formula; system; method; remark; mean radius R1 of the first coordination shell of P [Å]; shortest nearest-neighbour bond length at the phosphorus atom [Å]; longest bond length around P [Å]; deviation of the phosphorus position from the ideal site [Å]; average bond length of the replaced host atom before doping [Å]
AlN (P63mc) with P on 2.78% of the N sites (1.3×10²¹ cm⁻³); periodic array of neutral dopants, at the undoped r2SCAN lattice, site symmetry 3m; r2SCAN; not checked against measurements; 2.175; 2.163; 2.211; 0.05; 1.891